First-principles data

According to DFT-PBEsol, Ga3PSb2 in I-4m2, #119 has a volume of 25.5 Å³/atom.
According to MS2, ordered Si0.375Ge0.625 in P3m1, #156 has a computed lowest direct band-gap energy E_dir of 0.852 eV.
According to DFT-PBE, CsInO2 in P63/mmc (at 4 GPa) has a conduction-band effective mass of 0.29 m₀.
According to DFT-PBE, PtPdSi (platinum palladium silicide) in P-62m, #189 has a volume of 14.7 Å³/atom.
At the HSE06@PBE level, MoS2Se6W3 in Pm, #6 shows a computed energy band gap of 1.27 eV.
According to DFT-PBE, Sn2Ge2SeTe3 in Cm (-2% uniaxial strain along [001]) has an energy difference ΔE with respect to the unstrained lattice of 1.223 meV per atom and a uniaxial stress σ (positive in tension) of -0.636 GPa.
At the MACE-MPA-0 (machine-learned potential) level, HLi4N in I41/a, #88 (biaxially strained by +2% in the (100) plane) shows an energy difference ΔE with respect to the unstrained lattice of -0.430 meV per atom and a mean in-plane stress (negative in compression) of 1.765 GPa.
At the DFT (LDA) level, AgAu2 intermetallic in Immm, #71 (biaxially strained by -4.5% in the (001) plane) shows a DOS within ~0.2 eV of E_F of 0.277 states/eV per atom, an energy difference ΔE with respect to the unstrained lattice of 44.67 meV per atom and a mean in-plane stress (negative in compression) of -9.096 GPa.
At the DFT-PBE level, MnAuP in P-62m shows a DOS within ~0.2 eV of E_F of 0.800 states/eV per atom, a near-E_F spin polarization of -28.80 % and a largest on-site spin moment of 3.737 μ_B.
At the DFT-r2SCAN level, ordered chalcopyrite P2SnZn shows a directional harmonic mean hole mass ⟨1/m_h*⟩⁻¹ of 0.183 m₀, a shear modulus (VRH average) of 43.66 GPa, an isotropic Young's modulus in the Voigt–Reuss–Hill (VRH) scheme of 109.4 GPa, an elastic stiffness c11 of 111.8 GPa and an elastic stiffness c12 of 53.99 GPa.
According to DFT-PBE, ordered Sn0.5Ge0.5 in F-43m, #216 has a volume of 29.9 Å³/atom.
According to PET-OMat-S (machine-learned potential), Ge2PbSi in R3m, #160 has a formation enthalpy of 0.24 eV per atom.